r²SCAN on HSE06 geometries gives a Nb-for-Si substitution in 4H-CSi (4H polytype, charge -1, spin 1, on the quasi-cubic site of Si, about C3v symmetry, nucleus: Si with 4 C at 1.85 to 1.91 Å, 3.3 Å from the atom with the most spin, mean of 3 alike) (remark: the isotropic part lacks core polarization) an isotropic ²⁹Si hyperfine coupling a of -22.7 MHz and an axial ²⁹Si hyperfine coupling b (A∥ = a + 2b) of -0.74 MHz.